Calculated properties

crystal, theory, remark, thermodynamic energy threshold E_thr at 0 K [eV]
Cl⁻ + ZrBr3⁺ ion-pair channel of gas-phase ZrClBr3 under electron impact, CCSD(T)//ωB97X-D3(BJ), not checked against measurements, 9.04
gas-phase electron-impact dissociative ionization MoO2F2 + e⁻ → F⁺ + MoO2F + 2e⁻, ωB97M-V//ωB97X-D3(BJ), not checked against measurements, 22.98
gas-phase ion-pair formation e⁻ + InMe(NH2)2 → In(NH2)2⁺ + CH3⁻ + e⁻, B2GP-PLYP-D3(BJ)//ωB97X-D3(BJ), not checked against measurements, 9.38
the gas-phase dissociative electron attachment e⁻ + V(SH)2 → V(SH)⁻ + SH, ωB97M-V//ωB97X-D3(BJ), not checked against measurements, 2.40